Simulation summary

1. AgLaSi (space group P-62m), (11-21) slab: PET-MAD transition-state energy for splitting NH3 by a learned potential, which relaxed the structures -0.30 eV, adsorption energy of whole NH3 by a learned potential, which relaxed the structures -0.87 eV, energy of NH3's fragments side by side by a learned potential, which relaxed the structures -1.71 eV
2. In2NiY (space group Cmcm), (010) slab: PET-MAD transition-state energy for splitting NH3 by a learned potential, which relaxed the structures -0.03 eV, adsorption energy of whole NH3 by a learned potential, which relaxed the structures -1.13 eV, energy of NH3's fragments side by side by a learned potential, which relaxed the structures -0.95 eV
3. NiSbZn (space group F-43m), (110) slab: PET-MAD transition-state energy for splitting NH3 by a learned potential, which relaxed the structures 0.34 eV, adsorption energy of whole NH3 by a learned potential, which relaxed the structures -0.83 eV, energy of NH3's fragments side by side by a learned potential, which relaxed the structures -0.33 eV
4. CuEr2P2 (space group P6_3/mmc), (0001) slab: PET-MAD transition-state energy for splitting NH3 by a learned potential, which relaxed the structures -0.44 eV, adsorption energy of whole NH3 by a learned potential, which relaxed the structures -0.94 eV, energy of NH3's fragments side by side by a learned potential, which relaxed the structures -3.09 eV